Simulation summary

With rev-vdW-DF2//r²SCAN+rVV10, we obtain for O adsorbed at 1.6 per nm² on H-terminated Ge(111) (one H on each top Ge) (1.25 nm² slab cell) (remark: r2SCAN+rVV10 missed its lab check on level shifts) an E<sub>vac</sub>(modified) − E<sub>vac</sub>(unmodified), each relative to the potential deep in the slab of 0.14 eV.